Crystal	Case	Functional	Remark	Result
oxygen vacancy in amorphous In–Si–O (In:Si = 14:1)	-	HISS	a learned potential made the glass; leaves out levels buried in the valence band; some of its traps are shallow in r2SCAN, and may ionise in a larger cell	std. dev. over sites of the occupied defect KS level, charge 0 0.59 eV
amorphous 1:4:1 indium-gallium-zinc oxide	O atom (neighbours Ga at 1.81 Å (which has 4 O), Zn at 1.92 Å (4 O), Zn at 1.97 Å (4 O); 2.63 Å from the defect) at an O vacancy (charge +2; the missing O was bonded to 2 Ga and 2 Zn; nearest metals Ga at 2.0 Å, Zn at 2.4 Å, Ga at 2.8 Å, Zn at 2.9 Å and Zn at 3.3 Å), spectrum broadened by 1 eV, photon energies calibrated using the experimental ZnO peak	r2SCAN with a full core hole	not checked against measurements; a learned potential made the glass	O K-edge absorption cross section at the 1st of 6 peaks 1.02 Mb; absolute height of the 2nd of 6 peaks in the oxygen K-edge absorption spectrum 0.83 Mb; oxygen K-edge X-ray absorption cross section at peak 3 of 6 0.82 Mb; absolute height of the 4th of 6 oxygen K-edge XAS peaks 0.79 Mb; absolute height of the 5th of 6 oxygen K-edge XAS peaks 0.43 Mb; absolute height of the 6th of 6 oxygen K-edge XAS peaks 0.51 Mb